Crystal; Case; Functional; Remark; Stable charge across the gap of bixbyite In2O3 [e]
Sn on In's site near the interface of amorphous Al2O3 on bixbyite In2O3(001); 3.7 Å into the bixbyite In2O3 from interface 1; r²SCAN; "one site in one model; shallow levels aren't counted"; 1